{"compound": "titanium diselenide (TiSe2)", "system": "2D slab", "method": "WC", "work function φ [eV]": 5.42}
{"compound": "NbW3Se8", "system": "sheet, on the lattice of NbW3S8", "method": "r²SCAN", "work function φ [eV]": 5.42}
{"compound": "In2Te3", "system": "sheet", "method": "PBEsol", "work function φ [eV]": 5.34}
{"compound": "Cd2 Se1 Te1", "system": "2D slab", "method": "MS2", "work function φ [eV]": 4.87}
{"compound": "Mo1 S4 V1", "system": "2D slab", "method": "WC", "work function φ [eV]": 5.92}
{"compound": "As1 Ge2 V1", "system": "2D slab", "method": "PBEsol", "remark": "doubtful", "work function φ [eV]": 4.45}
{"compound": "titanium tribromide (TiBr3)", "system": "2D slab, under an in-plane biaxial strain of +1.5%", "method": "PBEsol", "remark": "doubtful: the k-mesh, or the interpolation on it, may be too coarse", "work function φ [eV]": 4.88}
{"compound": "niobium dioxide (NbO2)", "system": "2D slab, uniaxial ε = +1.6% along the shortest lattice translation", "method": "PBEsol", "remark": "doubtful: the cells may differ in a second way, such as a distortion that only some of them made, so their differences needn't come from the stated change", "work function φ [eV]": 7.07}
{"compound": "Nb1 O1 Se1", "system": "2D slab", "method": "LDA", "remark": "doubtful", "work function φ [eV]": 5.71}
{"compound": "Br1 Ni1 S1", "system": "2D slab, uniaxial ε = +1.5% along the shortest lattice translation", "method": "LDA", "work function φ [eV]": 5.54}
{"compound": "Nb4 S1 Se4 Te3", "system": "2D slab, uniaxial ε = +0.8% along the shortest lattice translation", "method": "PBEsol", "remark": "doubtful", "work function φ [eV]": 4.92}
{"compound": "Mo1 Re1 S4", "system": "2D slab", "method": "PBE", "work function φ [eV]": 4.46}
{"compound": "Cl1 Fe2 P1", "system": "2D slab, cell parameters taken from Fe2AsCl", "method": "PBEsol", "remark": "doubtful", "work function φ [eV]": 5.47}
{"compound": "Al1 Ga1 Mn1 S4", "system": "2D slab, uniaxial strain ε_yy = +4.5%, y in-plane and ⊥ shortest lattice vector", "method": "PBEsol", "remark": "doubtful", "work function φ [eV]": 3.82}
{"compound": "C1 I1 Y1", "system": "2D slab, uniaxial ε = +0.75% along the shortest lattice translation", "method": "LDA", "work function φ [eV]": 4.70}
{"compound": "Ta4ReS10", "system": "sheet", "method": "PBEsol", "work function φ [eV]": 5.75}
{"compound": "FeI2", "system": "sheet, -2% uniaxial strain along a shortest lattice vector", "method": "PBEsol", "work function φ [eV]": 4.83}
{"compound": "Se4 Sn1 Ti1", "system": "2D slab", "method": "RPBE+SOC", "work function φ [eV]": 5.58}
{"compound": "carbon (C)", "system": "2D slab", "method": "LDA", "remark": "doubtful", "work function φ [eV]": 4.58}
{"compound": "Se1 Te1 Ti1", "system": "2D slab", "method": "HSEsol", "remark": "doubtful: this k-mesh is coarse for a metal", "work function φ [eV]": 4.80}
{"compound": "Sn1 Te4 Zr1", "system": "2D slab, under an in-plane biaxial strain of +3.2%", "method": "PBEsol", "work function φ [eV]": 5.44}
{"compound": "Pt3Ge5S3Se5", "system": "sheet", "method": "PBE", "work function φ [eV]": 4.21}
{"compound": "titanium(IV) sulfide (TiS2)", "system": "2D slab", "method": "WC", "work function φ [eV]": 5.70}
{"compound": "vanadium diselenide (VSe2)", "system": "2D slab", "method": "WC", "work function φ [eV]": 5.03}
{"compound": "PbCrTe3", "system": "sheet", "method": "PBE", "work function φ [eV]": 4.78}
{"compound": "Mo1 S4 Ta1", "system": "2D slab, uniaxial strain ε_yy = +1%, y in-plane and ⊥ shortest lattice vector", "method": "PBE", "work function φ [eV]": 5.98}
{"compound": "Ge1 Sc2 Se1 Te3", "system": "2D slab", "method": "RPBE", "remark": "doubtful", "work function φ [eV]": 3.95}
{"compound": "Nb1 S4 W1", "system": "2D slab, +2% in-plane uniaxial strain perpendicular to the shortest lattice vector, other dimensions fixed", "method": "PBEsol", "work function φ [eV]": 5.99}
{"compound": "Cu2 P1 Sb1 Se6", "system": "2D slab", "method": "PBEsol", "remark": "doubtful", "work function φ [eV]": 4.81}
{"compound": "vanadium(III) chloride (VCl3)", "system": "2D slab, under an in-plane biaxial strain of +1.2%", "method": "PBE", "work function φ [eV]": 5.88}
{"compound": "TaMoS2Se2", "system": "sheet, +2% biaxial strain in its plane", "method": "PBEsol", "work function φ [eV]": 5.69}
{"compound": "HfWSe4", "system": "sheet", "method": "HSE06", "remark": "doubtful: this k-mesh is coarse for a metal", "work function φ [eV]": 5.00}